DFT results

Q: What does r2SCAN+rVV10 give for UCsO<sub>3</sub>Br [P2<sub>1</sub>/m]?
A: The G is 16.0 GPa, the elastic modulus is 40.4 GPa, the Poisson's ratio ν is 0.26, the density is 5.89 g/cc, the bulk modulus −V(∂P/∂V) is 25.8 GPa and the universal elastic anisotropy (A<sub>U</sub>) is 2.0.

Q: What does r2SCAN+rVV10 give for C<sub>12</sub>H<sub>12</sub>BIN<sub>8</sub>Pb [P-1]?
A: The G is 5.3 GPa, the elastic modulus is 13.9 GPa, the Poisson's ratio ν is 0.32, the density is 2.45 g/cc, the bulk modulus −V(∂P/∂V) is 11.8 GPa and the universal elastic anisotropy (A<sub>U</sub>) is 5.0.

Q: What does r2SCAN meta-GGA give for GaIr<sub>6</sub>Sc<sub>5</sub> [Immm]?
A: The G is 88.8 GPa, the elastic modulus is 230 GPa, the Poisson's ratio ν is 0.30, the density is 12.5 g/cc, the bulk modulus −V(∂P/∂V) is 189 GPa and the universal elastic anisotropy (A<sub>U</sub>) is 0.05.

Q: What does r2SCAN meta-GGA give for Co<sub>3</sub>Cu<sub>3</sub>S<sub>8</sub> [R-3m]?
A: The G is 43.4 GPa, the elastic modulus is 116 GPa, the Poisson's ratio ν is 0.33, the density is 4.82 g/cc, the bulk modulus −V(∂P/∂V) is 115 GPa and the universal elastic anisotropy (A<sub>U</sub>) is 0.03.

Q: What does r2SCAN meta-GGA give for SiO2 [C2221]?
A: The G is 28.4 GPa, the elastic modulus is 58.2 GPa, the Poisson's ratio ν is 0.02, the density is 2.23 g/cc, the bulk modulus −V(∂P/∂V) is 18.5 GPa and the universal elastic anisotropy (A<sub>U</sub>) is 1.1.
Experiment gives SiO2 (C2221) a density of 2.26 g/cm³ (α-tridymite). Experiment gives SiO2 (amorphous) a Young's modulus of 72.4 GPa (fiber) and a Poisson's ratio of 0.17. Experiment gives SiO2 (amorphous, fused quartz) a bulk modulus of 36.5 GPa. Experiment gives SiO2 (amorphous, vitreous) a shear modulus of 31 GPa (298 K).

Task: estimate the r2SCAN meta-GGA result for HfScAgS<sub>4</sub> [Imma].
Answer: G 26.5 GPa, elastic modulus 71.3 GPa, Poisson's ratio ν 0.34, density 4.98 g/cc, bulk modulus −V(∂P/∂V) 76.4 GPa and universal elastic anisotropy (A<sub>U</sub>) 0.66

Q: What does r2SCAN+U give for MgTi2Si4O12 [P1]?
A: The G is 61.9 GPa, the elastic modulus is 160 GPa, the Poisson's ratio ν is 0.29, the density is 3.28 g/cc, the bulk modulus −V(∂P/∂V) is 126 GPa and the universal elastic anisotropy (A<sub>U</sub>) is 0.61.

Q: What does r2SCAN+rVV10 give for C<sub>9</sub>H<sub>11</sub>ClCuN<sub>6</sub> [Pmn2<sub>1</sub>]?
A: The G is 7.4 GPa, the elastic modulus is 19.5 GPa, the Poisson's ratio ν is 0.32, the density is 1.74 g/cc, the bulk modulus −V(∂P/∂V) is 14.3 GPa and the universal elastic anisotropy (A<sub>U</sub>) is 4.3.